Calculated properties

When Al substituting for O (site 1 of 3) in γ-Ti3O5 (C2/c) (1 in 20) is calculated with r²SCAN (remark: doubtful: the average over energy may be far from the value at the Fermi level itself, and can even change the other way), the density of states within about 0.4 eV of the Fermi energy is 0.495 states/eV per atom.
We ran r²SCAN on Sn(Ti)^{×} in cubic TiMn4Sn (F-43m, no. 216) (cell size N_atoms = 24) (remark: doubtful) and found that its density of states within about 0.4 eV of the Fermi energy is 1.014 states/eV per atom, its spin polarization near the Fermi level is 33.14 %, its total spin moment m_s of the cell is 21.72 μB and its largest on-site spin moment is 1.670 μB.
When ordered ReO3-type FeZrF6 is calculated with LDA, the density of states within about 0.4 eV of the Fermi energy is 0.505 states/eV per atom, the spin polarization near the Fermi level is -100 % and the largest on-site spin moment is 3.665 μB.
We ran r2SCAN+SOC on Pb substituting for Sn in Sr2Rh3Sn (R-3m) (1 in 4) and found that its density of states within about 0.4 eV of the Fermi energy is 0.601 states/eV per atom.
When Pt4GaSn (P4/mmm) is calculated with r2SCAN+SOC, the density of states within about 0.4 eV of the Fermi energy is 0.342 states/eV per atom.
When Ta(Zr) (site 2 of 2) in orthorhombic ScHfZr2 (Pnma, no. 62) (1/16 substitution) is calculated with r²SCAN, the density of states within about 0.4 eV of the Fermi energy is 0.908 states/eV per atom.
When hexagonal Sc3C2Sb (P6_3/mmc, no. 194) is calculated with r2SCAN+rVV10 (remark: doubtful: the average over energy may be far from the value at the Fermi level itself, and can even change the other way), the density of states within about 0.4 eV of the Fermi energy is 0.520 states/eV per atom.
When Ta(Nb) in tetragonal NbMo4 (I4/m, no. 87) (1/5 substitution) is calculated with HISS, the density of states within about 0.4 eV of the Fermi energy is 0.383 states/eV per atom.
We ran HISS on v(Nb)^{×} in cubic Nb3Mo5 (Im-3m, no. 229) (cell size N_atoms = 32) and found that its density of states within about 0.4 eV of the Fermi energy is 0.562 states/eV per atom.
When S(i)^{×} in trigonal TaMo3SSe7 (P3m1, no. 156) (cell size N_atoms = 36) is calculated with optB88-vdW, the density of states within about 0.4 eV of the Fermi energy is 0.267 states/eV per atom.
When Cr(P)^{×} (site 1 of 3) in tetragonal La2CrIr3P4 (P-4m2, no. 115) (cell size N_atoms = 30) is calculated with r²SCAN (remark: not the ground state), the density of states within about 0.4 eV of the Fermi energy is 0.415 states/eV per atom, the spin polarization near the Fermi level is 7.27 %, the total spin moment m_s of the cell is 10.76 μB and the largest on-site spin moment is 3.004 μB.
When v(Se)^{×} (site 3 of 3) in monoclinic PtNb2Se6 (C2/m, no. 12) (cell size N_atoms = 27) is calculated with GGA-PBEsol, the density of states within about 0.4 eV of the Fermi energy is 0.320 states/eV per atom.